paraelectric antimony sulphoiodide [Pnma] was studied in PET-OMat-S+D3(BJ) (machine-learned potential), where its enthalpy of formation equals -0.55 eV atom⁻¹. In experiments on SbSI (phase not stated), the formation enthalpy is -25.4 kcal/mol (vapour pressure measurement).

Within PBEsol, CrMnN<sub>2</sub>F<sub>2</sub> [Cmmm] ((1,1) superlattice) is found to have an enthalpy of formation of -0.97 eV atom⁻¹.

Ga<sub>2</sub>InAlSbAs<sub>3</sub> [R3m] ((1,1) superlattice) was studied in r2SCAN, where its enthalpy of formation equals -0.35 eV atom⁻¹.

Ti2MoWSe8 [P-6m2] (2 + 2 superlattice) was studied in LDA (remark: doubtful: it includes the strain energy of another functional's geometry), where its enthalpy of formation equals -0.82 eV atom⁻¹.

Mg<sub>3</sub>CdSe<sub>2</sub>S<sub>2</sub> [Cm] ((1,1) superlattice) was studied in PBE+D3(BJ) (remark: doubtful: it includes the strain energy of another functional's geometry), where its enthalpy of formation equals -1.17 eV atom⁻¹.

Co<sub>2</sub>Rh<sub>2</sub>Ru<sub>2</sub>TiTa [Pmmm] ((2,2) superlattice) was studied in SevenNet-0 (machine-learned potential), where its enthalpy of formation equals -0.35 eV atom⁻¹.

NbSbTe<sub>8</sub> [P422] ((1,1) superlattice) was studied in rSCAN (remark: doubtful: it includes the strain energy of another functional's geometry), where its enthalpy of formation equals -0.09 eV atom⁻¹.

chalcopyrite silver thioaluminate was studied in PBEsol+D3 (remark: doubtful: it includes the strain energy of another functional's geometry), where its enthalpy of formation equals -0.84 eV atom⁻¹.